DFT results

Mg2BaS3 [No. 71] / r2SCAN+rVV10 / formation energy -1.92 eV/atom
CrCuTeO6 [No. 149] / r2SCAN+U / formation energy -1.30 eV/atom
Mn2DyO6 [No. 162] / DFT (r2SCAN) / formation energy -2.42 eV/atom
Ba2NdAlO5 [P21] / r2SCAN+rVV10 / formation energy -3.31 eV/atom